Computed values

α-cristobalite SiO2(101) with 4.9 single silanols per nm², etch step (*O)3SiCl + HCl(g) + H2O(g) → (*O)2SiCl2 + *OH + H2O(g) (HCl breaking the Si-O back bond, with H2O as the proton's relay), 1.63 nm² cell; HSE06-D3(BJ)//r²SCAN+rVV10; calculated thin-slab energy gap before the reaction step, taking surface states into account: 7.70 eV; highest occupied level of the slab relative to the vacuum level before reaction: -9.13 eV; lowest unoccupied level of the slab relative to the vacuum level before reaction: -1.43 eV; calculated band gap of the thin slab at the transition state, including surface states: 6.04 eV; calculated post-step slab gap (thin slab, incl. surface states, free of gaseous products): 7.22 eV; position of the slab's highest occupied electronic level after the step and loss of any gaseous product (vacuum level set to zero): -8.74 eV
amorphous Si3N4 with 4.3 NH2 and 4.3 NH per nm², etch step (*N)3Si(OH) + H2O(g) → (*N)2Si(OH)2 + *NH (H2O breaking the Si-N back bond), at the Si that starts bonded to O at 1.65, N at 1.73, N at 1.78 and N at 1.79 Å, whose 1.79 Å bond breaks, 1.16 nm² cell; HSE06-D3(BJ)//r²SCAN+rVV10 (remark: one patch of a glass that a learned potential made; one site of one small amorphous model; the surface is metastable, as it has a lower form); calculated thin-slab energy gap before the reaction step, taking surface states into account: 4.40 eV; highest occupied level of the slab relative to the vacuum level before reaction: -5.23 eV; lowest unoccupied level of the slab relative to the vacuum level before reaction: -0.84 eV; calculated band gap of the thin slab at the transition state, including surface states: 4.54 eV
Si(100)-(2×1), with one F on each dimer atom, etch step F2(g) → F (on a further Si) + F (on the site's own Sn and its neighbour Si), with the surface's Sn-Si parted (the first reaction of F2 near the Sn-Si back bond of (*Si)2(*SiF)SnF; Sn in place of the reacting Si atom), 1.18 nm² cell; HSE06-D3(BJ)//r²SCAN+rVV10 (remark: its k-points omit Γ, so the gap may be too wide); calculated thin-slab energy gap before the reaction step, taking surface states into account: 1.83 eV; highest occupied level of the slab relative to the vacuum level before reaction: -7.21 eV; lowest unoccupied level of the slab relative to the vacuum level before reaction: -5.38 eV; calculated band gap of the thin slab with adsorbed products, including surface states: 1.51 eV
hydroxylated monoclinic ZrO₂(1̄11) surface bearing 4.5 bridging OH per nm², reaction O-H* + Si2Cl6 → O-Si(SiCl3)Cl2* + HCl (first ligand exchange; SiCl3 = trichlorosilyl), 1.33 nm² cell; HSE06-D3(BJ)//r²SCAN+rVV10; calculated E_LUMO − E_HOMO of the thin slab before the step (surface states counted): 5.54 eV; highest occupied level of the slab relative to the vacuum level before the reaction: -7.23 eV; slab LUMO energy relative to vacuum before the reaction step: -1.69 eV; calculated E_LUMO − E_HOMO of the thin slab after the step (surface states counted, any volatile product removed): 4.88 eV; ε_HOMO of the product slab relative to the vacuum level after removal of any volatile product: -7.49 eV; slab LUMO energy relative to vacuum after the reaction step (any gaseous product removed): -2.61 eV